Computed values

When iridium on the indium site in c-indium(III) oxide (charge +3, spin 3/2, on the In site with 6 O at a mean 2.18 Å, about S6 symmetry, nucleus: In with 6 O at 2.12 to 2.29 Å, 6.11 Å from the atom with the most spin, mean of 6 alike) is calculated with HSE (remark: the isotropic part lacks core polarization), the smallest-magnitude principal value of the ¹¹⁵In hyperfine tensor is -2.66 MHz, the A(¹¹⁵In) principal value (second largest in magnitude) is -3.05 MHz and the principal ¹¹⁵In hyperfine coupling constant of largest magnitude is -3.14 MHz. We ran HSE on the sulfur-vacancy pair (S_P–V_P) in zinc-blende indium phosphide (charge +1, spin 1/2, about C1 symmetry, nucleus: In with 3 P at 2.56 to 2.62 Å and 1 In at 3.23 Å, 4.08 Å from the atom with the most spin) (remark: this charge is never the stable one; the isotropic part lacks core polarization) and found that its smallest-magnitude principal value of the ¹¹⁵In hyperfine tensor is 950 MHz, its A(¹¹⁵In) principal value (second largest in magnitude) is 958 MHz and its principal ¹¹⁵In hyperfine coupling constant of largest magnitude is 1072 MHz. When the beryllium-indium pair (Be_Ga–In_Ga) in β-gallium(III) oxide (C2/m, no. 12) (charge +1, spin 1, on the Ga site with 4 O at a mean 1.84 Å and the Ga site with 6 O at a mean 2.00 Å, about C1 symmetry, nucleus: In with 6 O at 2.06 to 2.26 Å, part of the defect, 2.26 Å from the atom with the most spin) is calculated with HSE (remark: the isotropic part lacks core polarization), the smallest-magnitude principal value of the ¹¹⁵In hyperfine tensor is -37.8 MHz, the A(¹¹⁵In) principal value (second largest in magnitude) is -38.2 MHz and the principal ¹¹⁵In hyperfine coupling constant of largest magnitude is -40.3 MHz. We ran HSE on the magnesium-tungsten pair (Mg_Zn–W_In) in InGaZnO4 (IGZO) (P2/m, no. 10) (Ga and Zn ordered in rows, charge +1, spin 1, on the In site with 6 O at a mean 2.19 Å, about C1 symmetry, nucleus: In with 6 O at 2.14 to 2.23 Å, 3.34 Å from the atom with the most spin) (remark: sensitive to the k-mesh; the isotropic part lacks core polarization) and found that its smallest-magnitude principal value of the ¹¹⁵In hyperfine tensor is 229 MHz, its A(¹¹⁵In) principal value (second largest in magnitude) is 230 MHz and its principal ¹¹⁵In hyperfine coupling constant of largest magnitude is 238 MHz.